{"compound": "the reaction CH3C(C)CH* → CH3CC* + CH* on Ru(10-11)", "method": "rev-vdW-DF2", "length of the breaking C-C bond at the TS [Å]": 1.84, "magnitude of the imaginary frequency at the transition state in the rigid-slab approximation [1/cm]": 349, "q_Bader(ads) at the TS [e]": -1.04, "change in forward activation energy on including zero-point energy [eV]": -0.07}
{"compound": "CCHC* dissociation into CHC* and C* on Ir(211)", "method": "rev-vdW-DF2", "length of the breaking C-C bond at the TS [Å]": 2.23, "magnitude of the imaginary frequency at the transition state in the rigid-slab approximation [1/cm]": 353, "q_Bader(ads) at the TS [e]": -0.76, "change in forward activation energy on including zero-point energy [eV]": -0.08}